Computed values

## ThB4 in P4/mbm, no. 127, (211) facet
r2SCAN+rVV10 results
E_surf: 2.3 J/m^2

## BaCu9Si4 in I4/mcm, no. 140, (001) facet
r²SCAN results
E_surf: 1.2 J/m^2

## Fe4Rh3 in C2/m, no. 12, (11-1) facet
r²SCAN results
E_surf: 2.3 J/m^2

## Ta3Al in Pm-3n, (111) surface
r²SCAN results
E_surf: 2.3 J/m^2

## Ta5GeSi2 in I4/mcm, (102) surface
r²SCAN results
E_surf: 2.6 J/m^2

## antifluorite K2O in Fm-3m, (111) surface
r²SCAN results
E_surf: 0.2 J/m^2

## Ga3O3(PO4) in R3m, no. 160, (31-42) facet
r²SCAN results
remark: may be polar
E_surf: 1.6 J/m^2

## CaB4 in P4/mbm, no. 127, (211) facet
r2SCAN+rVV10 results
E_surf: 2.2 J/m^2

## Mn12Fe17 in I-43m, no. 217, (100) facet
r²SCAN results
E_surf: 2.0 J/m^2

## Hf2NbSi2 in P4/mbm, no. 127, (301) facet
r²SCAN results
E_surf: 2.5 J/m^2

## wurtz-stannite Ag2CdSiS4, (010) facet
r²SCAN results
E_surf: 0.2 J/m^2

## MgCd3Se4 in P-43m, (110) surface
r²SCAN results
E_surf: 0.4 J/m^2

## D019 Co3Pt in P63/mmc, (10-11) surface
r²SCAN results
E_surf: 2.4 J/m^2

## antiperovskite Ni3CdC in Pm-3m, (100) surface, no spin
r²SCAN results
E_surf: 1.6 J/m^2

## cubic antiperovskite Sr3BiN, (210) facet
r²SCAN results
E_surf: 0.8 J/m^2

## Cu2CdSnS4 in I-4, no. 82, (123) facet
r²SCAN results
remark: may be polar
E_surf: 0.5 J/m^2

## TiSb2 in I4/mcm, no. 140, (110) facet
r2SCAN+rVV10 results
E_surf: 1.2 J/m^2

## CaRh2Si2 in I4/mmm, (001) surface
r²SCAN results
E_surf: 1.3 J/m^2

## CaCu3S3 in R-3, no. 148, (11-23) facet
r²SCAN results
E_surf: 0.4 J/m^2

## Ni5Cu6 in C2/m, (51-1) surface
r²SCAN results
E_surf: 1.8 J/m^2

## Rb2HgF4 in I4/mmm, no. 139, (001) facet
r²SCAN results
E_surf: 0.2 J/m^2

## Y4Ti3GeO14 in R-3m, no. 166, (21-31) facet
r²SCAN results
E_surf: 1.2 J/m^2

## In3GaBi4 in P-43m, no. 215, (310) facet
r2SCAN+rVV10 results
E_surf: 0.5 J/m^2

## BaCuScS3 in Cmcm, no. 63, (011) facet
r2SCAN+rVV10 results
E_surf: 0.7 J/m^2